{"formula": "bare alpha-Al₂O₃ (0001)", "case": "F atom (bonded to Cl, and to Al of the surface) of intact adsorbed ClF3, areal coverage of 0.73 per square nanometer", "xc": "r2SCAN on r2SCAN+rVV10 geometries", "remark": "at best metastable, as a reacted form is lower; less sure, as electrons probably drifted into a level that the hole pulls down", "final-state partial charge on F from Bader analysis, including the charge of the core hole [e]": 0.00, "number of electrons gained by the adsorbate on core-hole formation from Bader analysis, which overestimates the charge transfer": 0.46}
{"formula": "clean Ru(0001)", "case": "F atom (bonded to 3 Ru of the surface; one of 3 alike) of the adsorbed product of the step WF4* → WF3* + F* (earlier: WF6 dissociates at its bond to F, then the fragment gives F to the face), areal coverage of 0.99 per square nanometer", "xc": "r2SCAN on r2SCAN+rVV10 geometries", "remark": "the product may have lower forms", "Bader effective charge of fluorine in the ground state [e]": -0.64, "final-state partial charge on F from Bader analysis, including the charge of the core hole [e]": -0.04, "number of electrons gained by the adsorbate on core-hole formation from Bader analysis, which overestimates the charge transfer": 0.46, "highest minus lowest initial-state F 1s core-level shift (CLS) among like atoms [eV]": 0.14}